Simulation summary

With ωB97X-D3(BJ), we obtain for the protonolysis channel of the gas-phase NbBr5 + CH3CH(CH3)OH reaction leading to Nb(CH3CH(CH3)O)Br4 + HBr a r(Nb–O) for the bond formed in the first product of 1.82 angstrom, a Mayer bond order between the newly bonded Nb and O atoms in the first product of 1.18, a Hirshfeld atomic charge of niobium in product 1 of 0.68 e, a d(H–Br) of the new bond in the second product of 1.42 angstrom and a Mayer bond order of the new H-Br bond in the second product of 0.99.